Computed values

Rh_Ti in a-TiB2, mean over sites / RPBE on r2SCAN geometries (remark: not checked against measurements; a learned potential made the glass; sites were chosen for an easy hop of the host's atom) / barrier to jump into a neighbouring Ti vacancy: 1.25 eV
gas-phase dissociative electron attachment e⁻ + SnMe(OH)2 → SnMe(OH)⁻ + OH / r2SCAN-D4//ωB97X-D3(BJ) (remark: not checked against measurements) / thermochemical threshold Eth(0 K): 1.80 eV
hydroxylated α-cristobalite SiO2(101) (single silanols, 4.9 OH/nm²), band of the antisymmetric Hf-Cl stretch of Cl bonded to Hf (one mode per cell) at the reacting site before the step O-HfCl3* + H2S → O-HfCl2(SH)* + HCl (earlier: HfCl4 binds at O-H and loses Cl as HCl), 1.6 nm² cell / PBEsol (remark: not checked against measurements; less sure, as it couples to atoms that were held) / infrared intensity I⊥ (per cell, field perpendicular to the surface plane): 5.2 km/mol
clean Cu(111), reaction Hf(NEtMe)4 → Hf(NEtMe)3* + NEtMe* (Hf(NEtMe)4 = tetrakis(ethylmethylamido)hafnium) at a full inhibitor layer of acetylacetone (enol) (bound by Hacac → C5H7O2* + ½ H2; 2.7 per nm²), 1.48 nm² cell / r2SCAN+rVV10 (remark: not checked against measurements; the inhibitors move aside, over an unknown barrier; the top may be a constrained point on the way into the layer) / transition-state energy relative to the separated reactants: -0.14 eV / change in transition-state energy due to the inhibitor (inhibited − uninhibited, most favorable site on each): 1.38 eV
freestanding (001)-oriented rutile TiO2 (P42/mnm) film 10 cation layers thick, at -2% biaxial strain, bare / r2SCAN+rVV10 (remark: not checked against measurements) / γ_surf (mean of both faces, relative to the equally strained crystal): 1.68 J/m² / absolute value of the vacuum-level discontinuity across the film: 0.08 eV
initially bare RuAl(110), after adsorbing 16.0 O per nm², reaction 1/2 O2(g) → O(surface), 1.00 nm² cell / rev-vdW-DF2//r2SCAN+rVV10 (remark: r2SCAN+rVV10 missed its lab check; a rebuilt layer, which a real surface needn't reach; r2SCAN+rVV10's magnetism here may be an artefact) / mean reaction energy between zero coverage and this coverage: -3.88 eV / average reaction energy from 12.0 per nm² to this coverage: -4.84 eV
electron-impact ion-pair formation from gas-phase SiCl(OH)2 yielding SiCl(OH)⁺ and OH⁻ / r2SCAN-D4//ωB97X-D3(BJ) (remark: not checked against measurements) / thermochemical threshold Eth(0 K): 11.15 eV
diamond cubic Si (Fd-3m), interstitial C next to interstitial O, charge +1, spin 1/2, about Cs symmetry, nucleus: Si with 4 Si at 2.33 to 2.36 Å, 3.16 Å from the atom with the most spin, mean of 2 alike / DD-PBE0 on HSE06 geometries (remark: sensitive to the k-mesh) / Voronoi spin population of the atom: 0.039 electrons
a-Al2O3 with OH coverage of 7.2 nm⁻², surface O atom (bonded to 3 Al; accepting an H bond from O; 3.0 Å below the adsorbate-free surface's top heavy atom) beside intact adsorbed BH3, coverage 0.90 per nm² / PBEsol ΔSCF on r2SCAN+rVV10 geometries (remark: its lab check passed, but had no case like this; one small patch, and a learned potential made the glass; the surface is metastable, as it has a lower form; a bond of the surface opens) / BE(O 1s) relative to E_vac of the surface prior to adsorption (single-line experimental calibration): 536.02 eV / O 1s BE shift from the substrate signal: -0.02 eV
clean Co(0001) compared with amorphous SiO2 with an OH density of 4.1 nm⁻², initial uptake of MoCl5 after the inhibitor (dimethylamino)trimethylsilane (100 Pa; a full layer wherever it stays), precursor at 10 Pa / transition-state theory on rev-vdW-DF2//r2SCAN+rVV10 (no better than guessing on published processes) (remark: this method missed its lab check on sticking probabilities; first steps on ideal surfaces, not a film's selectivity; one patch of a glass that a learned potential made; the slab has a lower form; this approach missed its lab check on selectivity; uptake on Co(0001) is rough) / log10(R_Co(0001)/R_SiO2) for uptake at 250 °C: 17.3
amorphous oxide with a metal composition of In:Ga:Zn = 2:1:2, O atom (neighbours In at 2.08 Å (which has 5 O), In at 2.11 Å (5 O), In at 2.11 Å (6 O)), defect-free, quenched sample 2 / HSE06 ΔSCF on r2SCAN geometries (remark: not checked against measurements; a learned potential made the glass) / EB(O 1s) − ⟨EB(O 1s, defect-free film)⟩: -0.61 eV
free pair of neutral zinc and indium atoms, lowest electronic state found, relative to the separate atoms / scalar-relativistic LDA (remark: not checked against measurements) / pair interaction energy at an interatomic distance of 1.3 Å: 41.69 eV / pair interaction energy at an interatomic distance of 1.4 Å: 26.93 eV / pair interaction energy at an interatomic distance of 1.5 Å: 17.33 eV / pair interaction energy at an interatomic distance of 1.6 Å: 11.11 eV / pair interaction energy at an interatomic distance of 1.8 Å: 4.327 eV / pair interaction energy at an interatomic distance of 2 Å: 1.337 eV
Pb2ZrTiO6 (R3m), Hf on Ti's site / DD-RSH-CAM (remark: spin-orbit coupling matters here, and is left out; less sure for a partly filled d or f shell; a charge may not be stable) / (2+/+) level relative to the valence band maximum: 0.02 eV / (2+/+) level's depth below the conduction band minimum: 4.36 eV / (+/0) level relative to the valence band maximum: 0.13 eV / (+/0) level's depth below the conduction band minimum: 4.26 eV
amorphous InGaZnO4 with a low mass density of 4.75 g cm⁻³, In atom (with a share of the trapped electrons; neighbours O at 2.15, 2.25, 2.50 and 2.52 Å; nearest metal Zn at 2.70 Å; 2.47 Å from the defect) at an O vacancy holding one H (charge -1; as H on metal; the missing O was bonded to 1 In, 1 Ga and 1 Zn; nearest metals Zn at 1.6 Å, Ga at 2.0 Å, In at 2.5 Å, Ga at 3.2 Å and Zn at 3.7 Å) / HSE06 on r2SCAN geometries (remark: such values missed their lab check, which had only other elements; a learned potential made the glass; metals trap two of the electrons, and in HSE06 such forms are almost never as stable as charge +1) / C_Q (e²qQ/h) of ¹¹⁵In: 301 MHz / quadrupolar asymmetry: 0.85
T-phase (P42/nmc) Hf0.5Zr0.5O2 (001) film with 6 layers of metal ions and vacuum on both sides, indexed on a 3.6 × 3.6 × 5.2 Å cell, Hf and Zr in alternate planes, with 2 × (O replaced by NH) on each face per 26 Å² cell / HSE06 on r2SCAN+rVV10 geometries (remark: not checked against measurements; it may have no barrier to the lower form; sensitive to the arrangement of H; only metastable; the k-mesh can miss a band edge) / depth of the bulk conduction band minimum below the mean vacuum level of the two faces: 1.16 eV
a-Ta2O5 surface at a coverage of 4.7 OH/nm², band of the bend of OH bonded to Ta (the 2nd highest in wavenumber of 3 such; 2 modes per cell), 1.3 nm² cell / PBEsol (remark: not checked against measurements; one small patch, and a learned potential made the glass; rough, from few k-points) / IR band intensity per simulation cell (sum over both field directions parallel to the surface): 120 km/mol